DFT results

Calculations on an O atom (bonded to 3 In and 1 Ga at 1.97 to 2.22 Å) in amorphous phase of In-Ga-Zn-O with 3:2:1 cation stoichiometry (pristine, quenched model 4) with r2SCAN with semicore states (remark: such values missed their lab check; a learned potential made the glass) yield a C_Q (e²qQ/h) of ¹⁷O of 2.40 MHz.

With ωB97M-V/C-PCM//B3LYP-D4, we obtain for the aqueous cleavage of the Si-H bond of SiH3-H by F⁻ with NH4⁺ (3 further explicit waters, etchant at 1 mol/L, its parts already together, associative path) (remark: this method missed its lab check) a Gibbs energy of activation at 25 °C taken as the largest increase from the reactants or any preceding minimum of 84.7 kJ/mol and a log₁₀(k_TST/s⁻¹) per bond (25 °C, [preassociated etchant] = 1 M) of -2.0.

With transition-state theory on r2SCAN+rVV10, we obtain for the reaction NH3(g) + C2H5* → NH2* + C2H6(g) (exchange with a surface group; the molecule's H atom bonds to the surface group's C atom, and the rest of the molecule stays on the surface) at a surface Ga atom on otherwise unpassivated GaN(11-20) surface (with an H-terminated N neighbour, 1.14 nm² supercell) (remark: not checked against measurements; the barrier may be largely the molecule's release from another site; the products lie above the transition state) a log₁₀ of the rate of crossing the barrier from the gas, per free site, in s⁻¹, at p = 1 Torr and T = 700 °C of 2.2, a log₁₀ of the rate of crossing the barrier from the gas, per free site, in s⁻¹, at p = 1 Torr and T = 900 °C of 2.3 and a log₁₀ of the rate of crossing the barrier from the gas, per free site, in s⁻¹, at p = 1 Torr and T = 1100 °C of 2.4.

With rev-vdW-DF2, we obtain for the reaction Sc(Me-amd)2* → Sc(CH3NC(CH3)NCH2)(Me-amd)* + H* on Sc/Si-terminated ScSi(010) (axes c < a < b) (Me-amd: N,N'-dimethylacetamidinate) a breaking C-H bond distance at the TS of 1.68 Å, an abs(ν_imag) at the TS, rigid slab of 1005 cm^-1, a net Bader charge of the adsorbate at the transition state of -1.38 e and a zero-point energy correction to the forward activation energy of -0.19 eV.

Calculations on the second intermediate in the aqueous cleavage of the Si-Si bond of SiH2(NH2)-SiH3 (a cluster model of silicon-rich nitride) by water (3 further explicit waters, in pure water, associative path; at this point: with the bond broken and a new group on the center) with B3LYP-D4/C-PCM yield a distance between the central Si and the leaving Si of 4.149 Å, a new Si–O bond length of 1.618 Å and an angle between the newly formed bond and the leaving-group bond of 44 °.

With HSE06-D3(BJ)//r2SCAN+rVV10, we obtain for the etch step (*Ge)SiCl3 + H2O(g) → *GeH + SiCl3(OH)(g) (H2O breaking the last Si-Ge back bond) on Ge(111) surface with each topmost Ge atom bonded to one H atom (in-plane cell area of 1.25 nm²) (remark: its k-points omit Γ, so the gap may be too wide) a position of the slab's lowest empty electronic level after the step and loss of any gaseous product (vacuum level set to zero) of -3.05 eV.

Calculations on the band of the antisymmetric Ga-O stretch of OH bonded to two Ga (mixed with the Ga-O stretch of OH bonded to Ga; 8 modes per cell) on hydroxylated β-Ga2O3(010) surface with 5.8 terminal and 5.8 bridging OH groups per nm² (simulation cell of 1.4 nm²) with r2SCAN+rVV10 (remark: not checked against measurements; noisy force constants; less sure, as it couples to atoms that were held) yield an out-of-plane IR intensity per cell of 16 km/mol.

Calculations on an O atom (bonded to 2 In and 2 Zn at 1.90 to 2.31 Å) in amorphous In-Zn oxide (In:Zn = 1:1) (defect-free, quenched sample 5) with r2SCAN with semicore states (remark: such values missed their lab check; a learned potential made the glass) yield a C_Q (e²qQ/h) of ¹⁷O of 1.57 MHz.

With r2SCAN, we obtain for ZrB2 (P6/mmm) (AlB2 prototype, [10-10] tensile loading, all other stresses zero) a min. phonon freq. (8.8% tensile strain, small-supercell q-points, excl. Γ acoustic modes, imaginary if < 0) of 5.38 THz.

Calculations on near-interface C_O with added F in a-SiO2/a-InGaZnO4 (model 2) (within non-crystalline InGaZnO4, 3.7 Å from interface no. 1) with HSE06 (remark: one site in one model; includes a wider rearrangement of the stack; an unsure charge correction; not checked against measurements) yield a fluorine binding energy with respect to interstitial F 7.0 Å into amorphous InGaZnO4 (positive = bound), Fermi level at the valence-band maximum of amorphous InGaZnO4 of 1.68 eV, a F dissociation energy to interstitial F 7.0 Å into a-InGaZnO4, E_F at mid-gap of a-InGaZnO4 of 1.68 eV and an E_B, positive when bound, relative to interstitial F 7.0 Å deep in amorphous InGaZnO4, E_F = E_CBM of amorphous InGaZnO4 of 1.68 eV.

Calculations on an O atom (bonded to 3 In; 3.26 Å from the defect) at two interstitial H from a split H2 (charge 0; as one H on metal and a hydroxyl; the metals nearest to either H are In at 1.8 Å, Zn at 2.3 Å, Zn at 2.4 Å, In at 2.8 Å and In at 2.8 Å) in amorphous InZnO_x (In/Zn = 5/1) with r2SCAN (remark: such values missed their lab check; a learned potential made the glass) yield a C_Q (e²qQ/h) of ¹⁷O of 3.51 MHz and a quadrupole asymmetry parameter η of 0.38.

With DD-PBE0 on HSE06 geometries, we obtain for the Y–Y complex (Y(Al)–Y(Al)) in α-Al2O3 (charge +1, spin 1/2, about C1 symmetry, nucleus: Y with 8 O at 2.07 to 3.00 Å, part of the defect, 4.12 Å from the atom with the most spin) (remark: the isotropic part lacks core polarization) an isotropic part of the ⁸⁹Y hyperfine tensor of -12.0 MHz and an Y-89 axial HFCC b (A∥ = a_iso + 2b) of -3.88 MHz.

Calculations on an ordered monolayer of the phosphonic acid C18H39O3P (R-PO(OH)2 → RPO3* + H2, R = octadecyl) on (111) face of bare silver (Γ = 3.47 molecules nm⁻², 1/cell) with r2SCAN+rVV10 on rev-vdW-DF2 geometries (remark: not checked against measurements) yield a reaction energy per molecule relative to the uncoated surface and gas-phase molecules (negative = favorable) of -1.60 eV and a work function Φ of the uncoated substrate of 4.51 eV.

With rev-vdW-DF2, we obtain for the band of the W-F stretch of F bonded to W (one mode per cell) at the reacting site before the step WF4* → WF3* + F* (earlier: WF6 dissociates at its bond to F, then the fragment gives F to the face) on bare Mo(110) (1.1 nm² cell) (remark: not checked against measurements) an out-of-plane IR intensity per cell of 35 km/mol.

With rev-vdW-DF2, we obtain for the band of the bend of CH bonded to two C and Ru (mixed with the C-C stretch of CH bonded to two C and Ru; the 4th highest in wavenumber of 6 such; 2 modes per cell) at the reacting site after the step RuCp2 → Ru(C5H5)* + C5H5* on clean (111) surface of iridium (simulation cell of 1.0 nm²) (remark: such values missed their lab check in r2SCAN+rVV10; the product may have lower forms) a harmonic band position averaged over modes with intensities as weights of 992 cm^-1.

With PBEsol (partly with r2SCAN force constants) + T-matrix, we obtain for substitutional Co (Co(C)) in diamond (C) (charge state +1) (remark: not checked against measurements; from a small supercell, whose images affect the defect strongly) a minimum resonant phonon-scattering frequency, sharp or broad, from the phase shifts δ(ω) of 7.7 THz.

With r2SCAN, we obtain for As-site O near the Al2O3/In0.5Ga0.5As(001) interface with arsenic-terminated In0.5Ga0.5As (at 7.3 Å into In0.5Ga0.5As off interface 1, the As-terminated In0.5Ga0.5As (001) upper face bordering Al2O3, with bonds to 2 Ga and 2 In) (remark: one site in one model; the same calculation in HSE06 missed its lab check) a Hubbard U of the defect level, U_eff, with q = 0 as the middle charge state of -0.36 eV.

Calculations on an In atom (bonded to 6 O; 2.71 Å from the defect) at interstitial H (charge +1; as a hydroxyl; nearest metals In at 2.7 Å, In at 2.7 Å, In at 2.7 Å, In at 3.2 Å and In at 3.8 Å) in glassy In2O3 with LAK on r2SCAN geometries (remark: such values missed their lab check, which had only other elements; a learned potential made the glass; the structure isn't a minimum in HSE06) yield a ¹¹⁵In quadrupole coupling C_Q (eQV_zz/h) of 146 MHz.

Calculations on a substitutional Hg impurity at the Si site (Hg(Si)) in 4H-SiC (4H polytype, charge 0, spin 1, on the hexagonal site of Si, about Cs symmetry, nucleus: C with 3 Si at 1.84 to 1.85 Å and 1 Hg at 2.21 Å, with the most spin) with PBEsol on HSE06 geometries yield an isotropic ¹³C hyperfine coupling constant of 11.5 MHz, a b(¹³C) (where A∥ = a + 2b) of 14.4 MHz and a spin-up minus spin-down electron count in the atom's Voronoi cell of 0.325 electrons.

Calculations on the reaction H2O → OH* + H* (dissociative adsorption) on bare α-quartz SiO2(0001), closed by siloxane bridges (1.44 nm² cell) with r2SCAN+rVV10 (remark: not checked against measurements) yield a ΔE_rxn relative to the separated reactants, best site found of -0.70 eV.

With PBEsol ΔSCF on r2SCAN+rVV10 geometries, we obtain for a C atom (bonded to O and 2 C; one of 2 alike) of intact adsorbed acetylacetone (enol) on Ru(0001) with one hcp-bound O atom per four top-layer Ru atoms (2×2 periodicity) (adsorbed at an areal density of 0.99/nm²) (remark: not checked against measurements) a core-level C 1s binding-energy shift (relative to C bonded to O and 2 C in gaseous Hacac, C-O 1.25 Å, C-C 1.43 to 1.50 Å, after adding the adsorbate-free surface's work function) of -1.69 eV.

Calculations on an In atom (bonded to 6 O; 2.65 Å from the defect) at interstitial H (charge +1; as a hydroxyl; nearest metals Zn at 2.3 Å, Ga at 2.5 Å, Ga at 2.6 Å, In at 2.6 Å and In at 2.9 Å) in amorphous phase of In-Ga-Zn-O with 2:1:3 cation stoichiometry with HSE06 on r2SCAN geometries (remark: such values missed their lab check, which had only other elements; a learned potential made the glass) yield a ¹¹⁵In quadrupole coupling C_Q (eQV_zz/h) of 224 MHz.

With r2SCAN, we obtain for a Ga dangling bond (backed by three N) near the interface of SiO2 on the polar faces of Al0.25Ga0.75N (0.6 Å into the Al0.25Ga0.75N from interface 1, the metal face, (0001), of Al0.25Ga0.75N against SiO2, total charge 0, reaction: Ga• + H2O → Ga-OH + H) (remark: one path at one site in one model; the released atom ends up bonded, not free; the products have a lower arrangement; not checked against measurements) an energy of the final state with respect to the neutral dangling bond plus free H2O of -0.67 eV.

Calculations on Pb substituting for Ti at the unstable stacking fault for 1/3[-12-10] slip on (10-10) in Ti (P63/mmc) with r2SCAN (remark: this method probably overstates the magnetism) yield a magnetic moment of the lead atom on the lattice site closest to the fault of 0.02 μB and a local magnetic moment on Pb in the bulk-like region away from the fault of 0.00 μB.